When nickel substituting for gallium in wurtzite gallium monoarsenide [P6_3mc] (substitution level 1/18) is calculated with SevenNet-l3i5 (machine-learned potential), the ΔE_sub is 1.2 eV.
When gallium substituting for germanium (site 1 of 2) in Ge3Si5 [I-42m] (substitution level 1/12) is calculated with DFT-LDA (remark: doubtful: it includes the strain energy of another functional's geometry), the ΔE_sub is 0.5 eV.
When arsenic substituting for vanadium in A15 V3Pd (substitution level 1/24) is calculated with mBEEF (remark: doubtful: it includes the strain energy of another functional's geometry), the ΔE_sub is -0.6 eV.
We ran r²SCAN on Mn substituting for Ag in AgGa2Se4 [P-42m] (1 in 4) and found that its ΔE_sub is -1.9 eV.